Task: estimate the r2SCAN meta-GGA result for Hf2WPt (space group P4/mmm).
Answer: elastic constant C13 132.2 GPa, elastic constant C33 291.9 GPa, elastic constant C44 73.21 GPa, Poisson's ratio (Hill average) 0.336, longitudinal speed of sound in a polycrystal 4.101 km/s and transverse speed of sound in a polycrystal 2.037 km/s